{"compound": "amorphous 63.8HfO2·29.8ZrO2·6.4Al2O3", "method": "r2SCAN+rVV10", "remark": "a learned potential made the glass; this method failed its lab check; its conductivities tend to be low", "Allen-Feldman thermal conductivity (100 K) [W/(m K)]": 0.417, "Allen-Feldman thermal conductivity (150 K) [W/(m K)]": 0.594, "Allen-Feldman thermal conductivity (200 K) [W/(m K)]": 0.730, "Allen-Feldman thermal conductivity (250 K) [W/(m K)]": 0.828, "Allen-Feldman thermal conductivity (400 K) [W/(m K)]": 0.989, "Allen-Feldman thermal conductivity (500 K) [W/(m K)]": 1.04}
{"compound": "a-Al25Y15O60", "method": "r2SCAN+rVV10", "remark": "a learned potential made the glass; this method failed its lab check; its conductivities tend to be low", "Allen-Feldman thermal conductivity (600 K) [W/(m K)]": 1.20}
{"compound": "a-Ge5Si15Te45Se35", "method": "r2SCAN+rVV10", "remark": "a learned potential made the glass; the alloy has partly unmixed; this method failed its lab check; its conductivities tend to be low", "Allen-Feldman thermal conductivity (100 K) [W/(m K)]": 0.109, "Allen-Feldman thermal conductivity (150 K) [W/(m K)]": 0.114, "Allen-Feldman thermal conductivity (200 K) [W/(m K)]": 0.116, "Allen-Feldman thermal conductivity (250 K) [W/(m K)]": 0.117, "Allen-Feldman thermal conductivity (400 K) [W/(m K)]": 0.119, "Allen-Feldman thermal conductivity (500 K) [W/(m K)]": 0.119}
{"compound": "a-Hf0.46Zr0.36Al0.18O1.56N0.233", "method": "r2SCAN+rVV10", "remark": "a learned potential made the glass; this method failed its lab check; its conductivities tend to be low", "Allen-Feldman thermal conductivity (600 K) [W/(m K)]": 1.03}
{"compound": "a-Ge6Te60Se34", "method": "r2SCAN+rVV10", "remark": "a learned potential made the glass; this method failed its lab check; its conductivities tend to be low", "Allen-Feldman thermal conductivity (100 K) [W/(m K)]": 0.125, "Allen-Feldman thermal conductivity (150 K) [W/(m K)]": 0.129, "Allen-Feldman thermal conductivity (200 K) [W/(m K)]": 0.130, "Allen-Feldman thermal conductivity (250 K) [W/(m K)]": 0.131, "Allen-Feldman thermal conductivity (400 K) [W/(m K)]": 0.132, "Allen-Feldman thermal conductivity (500 K) [W/(m K)]": 0.132}
{"compound": "a-Ge25As40Se35", "method": "r2SCAN+rVV10", "remark": "a learned potential made the glass; this method failed its lab check; its conductivities tend to be low", "Allen-Feldman thermal conductivity (600 K) [W/(m K)]": 0.177}
{"compound": "amorphous Hf50Si40Nb10 oxide", "method": "r2SCAN+rVV10", "remark": "a learned potential made the glass; this method failed its lab check; its conductivities tend to be low", "Allen-Feldman thermal conductivity (600 K) [W/(m K)]": 0.796}
{"compound": "amorphous 42.2HfO2·20.5Lu2O3·37.3ZrO2", "method": "r2SCAN+rVV10", "remark": "a learned potential made the glass; this method failed its lab check; its conductivities tend to be low", "Allen-Feldman thermal conductivity (600 K) [W/(m K)]": 0.945}
{"compound": "amorphous 67.5HfO2·20.5Ta2O5·12BaO", "method": "r2SCAN+rVV10", "remark": "a learned potential made the glass; this method failed its lab check; its conductivities tend to be low", "Allen-Feldman thermal conductivity (100 K) [W/(m K)]": 0.370, "Allen-Feldman thermal conductivity (150 K) [W/(m K)]": 0.501, "Allen-Feldman thermal conductivity (200 K) [W/(m K)]": 0.601, "Allen-Feldman thermal conductivity (250 K) [W/(m K)]": 0.674, "Allen-Feldman thermal conductivity (400 K) [W/(m K)]": 0.796, "Allen-Feldman thermal conductivity (500 K) [W/(m K)]": 0.835}
{"compound": "amorphous Al48Hf33Ti19 oxide", "method": "r2SCAN+rVV10", "remark": "a learned potential made the glass; this method failed its lab check; its conductivities tend to be low", "Allen-Feldman thermal conductivity (600 K) [W/(m K)]": 1.19}
{"compound": "amorphous 55SiO2·37CaO·8TiO2", "method": "r2SCAN+rVV10", "remark": "a learned potential made the glass; this method failed its lab check; its conductivities tend to be low", "Allen-Feldman thermal conductivity (600 K) [W/(m K)]": 0.944}
{"compound": "a-Ge25Se8S67", "method": "r2SCAN+rVV10", "remark": "a learned potential made the glass; this method failed its lab check; its conductivities tend to be low", "Allen-Feldman thermal conductivity (100 K) [W/(m K)]": 0.136, "Allen-Feldman thermal conductivity (150 K) [W/(m K)]": 0.151, "Allen-Feldman thermal conductivity (200 K) [W/(m K)]": 0.159, "Allen-Feldman thermal conductivity (250 K) [W/(m K)]": 0.163, "Allen-Feldman thermal conductivity (400 K) [W/(m K)]": 0.169, "Allen-Feldman thermal conductivity (500 K) [W/(m K)]": 0.171}
{"compound": "amorphous Zr41Ti25La23Sr11 oxide", "method": "r2SCAN+rVV10", "remark": "a learned potential made the glass; this method failed its lab check; its conductivities tend to be low", "Allen-Feldman thermal conductivity (600 K) [W/(m K)]": 0.969}
{"compound": "amorphous Ta72Al28 oxide", "method": "r2SCAN+rVV10", "remark": "a learned potential made the glass; this method failed its lab check; its conductivities tend to be low", "Allen-Feldman thermal conductivity (600 K) [W/(m K)]": 0.785}
{"compound": "amorphous Si34Ga20Te30Se16", "method": "r2SCAN+rVV10", "remark": "a learned potential made the glass; this method failed its lab check; its conductivities tend to be low", "Allen-Feldman thermal conductivity (600 K) [W/(m K)]": 0.171}
{"compound": "a-Si0.75Al0.25O0.732N0.762", "method": "r2SCAN+rVV10", "remark": "a learned potential made the glass; this method failed its lab check; its conductivities tend to be low", "Allen-Feldman thermal conductivity (100 K) [W/(m K)]": 0.474, "Allen-Feldman thermal conductivity (150 K) [W/(m K)]": 0.747, "Allen-Feldman thermal conductivity (200 K) [W/(m K)]": 0.954, "Allen-Feldman thermal conductivity (250 K) [W/(m K)]": 1.11, "Allen-Feldman thermal conductivity (400 K) [W/(m K)]": 1.38, "Allen-Feldman thermal conductivity (500 K) [W/(m K)]": 1.48}